| Crystal | Symmetry | Case | observed | Theory | Remark | Result |
|---|---|---|---|---|---|---|
| orthorhombic Ti₃Sn | - | - | - | r²SCAN+rVV10 | - | electronic DOS in a window of about ±0.2 eV centered on the Fermi energy 0.838 states/eV per atom |
| TiNiGe₂ | Pmn2₁ | - | - | DFT (PBEsol) | - | electronic DOS in a window of about ±0.2 eV centered on the Fermi energy 0.418 states/eV per atom |
| C54 TiSi₂ | Fddd | (1 0 0) surface, 4.8 Å film | - | DFT-LDA | - | electronic DOS in a window of about ±0.2 eV centered on the Fermi energy 0.605 states/eV per atom |
| TiNbGe₂Si₂ | C2 | (1 0 0) surface, 4.3 Å film | - | DFT (PBEsol) | doubtful: the k-mesh, or the interpolation on it, may be too coarse | electronic DOS in a window of about ±0.2 eV centered on the Fermi energy 0.517 states/eV per atom |
| Co2CSe | Pmn21 | (100) surface, 7.0 Å film | - | PW91 | - | electronic DOS in a window of about ±0.2 eV centered on the Fermi energy 0.563 states/eV per atom |
| MnP | - | (001) thin film, about 9 Å thick, with As for the outermost P | - | LDA (VWN) | doubtful: the cells may be in different spin or electronic states, so their differences needn't come from the stated change | electronic DOS in a window of about ±0.2 eV centered on the Fermi energy 0.793 states/eV per atom; spin polarization P close to the Fermi level -18.04 %; largest single-site spin moment (m_max) 1.744 μ_B |
| Co₂AsI | P6̄m2 | (112̄0) surface, 7.2 Å film | - | DFT (PBEsol) | - | electronic DOS in a window of about ±0.2 eV centered on the Fermi energy 1.231 states/eV per atom |
| InGaNAs | P3m1 | - | - | DFT (PBEsol) | - | electronic DOS in a window of about ±0.2 eV centered on the Fermi energy 0.327 states/eV per atom; avg. Fermi velocity v_F 4.273 10⁵ m/s |
| Fe | - | (001) thin film, about 9 Å thick, with Cu for the outermost Fe | - | LDA (VWN) | - | electronic DOS in a window of about ±0.2 eV centered on the Fermi energy 0.956 states/eV per atom; spin polarization P close to the Fermi level -44.64 %; largest single-site spin moment (m_max) 2.437 μ_B |
| MnSb | P6₃/mmc | - | ordered moment = 3.3 μB (powder, for Mn, 293 K, form factor extrapolated to H = 0, neutron diffraction) | r2SCAN meta-GGA | - | electronic DOS in a window of about ±0.2 eV centered on the Fermi energy 0.396 states/eV per atom; avg. Fermi velocity v_F 6.406 10⁵ m/s; spin polarization P close to the Fermi level 19.69 %; largest single-site spin moment (m_max) 3.500 μ_B |
| TaVRu₂ | P4/mmm | (1 1 0) surface, 8.3 Å film | - | DFT (PBEsol) | - | electronic DOS in a window of about ±0.2 eV centered on the Fermi energy 1.091 states/eV per atom |
| TiNbC₂ | R3̄m | (112̄0) surface, 6.2 Å film | - | rSCAN | - | electronic DOS in a window of about ±0.2 eV centered on the Fermi energy 0.517 states/eV per atom |